DFT results

| crystal | case | theory | density [g/cc] | effective frequency of polar phonons polarised perpendicular to c [1/cm] | effective frequency of polar phonons polarized along c [1/cm] |
|---|---|---|---|---|---|
| wz-AlN with a cation-site B concentration of 8.33% | (0001) film at -2% biaxial strain, one quasi-random Al44B4N48 cell | r²SCAN+rVV10 | 3.405 | 713 | 639 |